{"compound": "Ca3 Se1 Si1", "space_group": "Imma", "system": "-3% (001) biaxial strain, out-of-plane dimension fixed", "method": "DFT-PBEsol", "lowest optical phonon at the zone centre (negative if imaginary) [cm⁻¹]": -68.89}
{"compound": "As2 Ga2 In1 Sb1", "space_group": "Imm2", "method": "DFT-PBEsol", "shear modulus (Hill average) [GPa]": 31.59, "Young's modulus (Hill average) [GPa]": 80.03, "Poisson's ratio (Hill average)": 0.267, "Vickers hardness (empirical estimate) [GPa]": 4.770, "longitudinal speed of sound in a polycrystal [km/s]": 4.238, "transverse speed of sound in a polycrystal [km/s]": 2.390}
{"compound": "B4 Co1 Cr1 Ni2", "space_group": "Pm", "system": "-1.5% equibiaxial strain in (001)", "method": "DFT (r2SCAN)", "theoretical band gap [eV]": 0.0}
{"compound": "Co1 Ni4 Si10", "space_group": "Immm", "method": "AM05", "density of states within about 0.4 eV of the Fermi level [states/eV per atom]": 0.217}
{"compound": "hexagonal close-packed Al", "system": "hcp (A3) input geometry", "method": "EAM (force field)", "shear modulus (Hill average) [GPa]": 19.95, "Young's modulus (Hill average) [GPa]": 54.35, "energy relative to the fcc structure [meV/atom]": 27.79, "experimental value": "Al (Fm-3m): shear modulus = 25 GPa (approximate), Young's modulus = 70 GPa (bulk)"}
{"compound": "Cr1 Fe1 O4", "system": "2D slab, uniaxial strain of +1.5% in the sheet plane, transverse to the shortest primitive vector", "method": "DFT-PBEsol", "transverse strain in the plane [%]": -0.816}
{"compound": "In1 N2 Sc1", "space_group": "P3m1", "method": "DFT-PBEsol", "remark": "doubtful", "hole mass (harmonic mean over directions) [m_e]": 0.584}
{"compound": "Ba2 Hf1 O6 Pb1", "space_group": "I4/m", "method": "DFT (r2SCAN)", "remark": "doubtful", "hole mass (harmonic mean over directions) [m_e]": 2.593}